Simulation summary

m-ZrO2 (101) slab in vacuum (P21/c, 8 cation layers), H2O uptake: 3 per 42 Å² per face
functional: r²SCAN+rVV10
remark: not checked against measurements
⟨q_Bader⟩ of cations in cation layer 1 (surface layer = 1, average of both faces): 2.68 e
⟨q_Bader⟩ of cations in cation layer 2 (surface layer = 1, average of both faces): 2.68 e
⟨q_Bader⟩ of cations in cation layer 3 (surface layer = 1, average of both faces): 2.67 e
⟨q_Bader⟩ of cations in cation layer 4 (surface layer = 1, average of both faces): 2.68 e

C on Te's site beside a vacancy of Te in the same plane in free-standing monolayer 2H-MoTe2
functional: r²SCAN+rVV10+SOC
remark: such values missed their lab check
(−1/−2) CTL above the VBM: 1.35 eV
(−1/−2) CTL below the CBM: -0.31 eV
(-1/-2) charge transition level relative to the vacuum level: -3.60 eV

wurtzite zinc oxide in P63mc, No. 186, sulfur-sulfur pair (S_O–S_O), charge +1, spin 1/2, about Cs symmetry, nucleus: Zn with 3 O at 1.94 to 1.95 Å and 1 S at 2.29 Å, 2.29 Å from the atom with the most spin, mean of 2 alike
functional: DD-PBE0 on HSE06 geometries
remark: this charge is never the stable one
⁶⁷Zn quadrupolar coupling constant CQ: 18.7 MHz
atomic spin population (Voronoi partitioning): 0.002 electrons

SnF4(CO)(g) dissociating to SnF4(g) and CO(g)
functional: CCSD(T)//ωB97X-D3(BJ)
remark: not checked against measurements
bond dissociation energy (BDE) at 0 K: 0.22 eV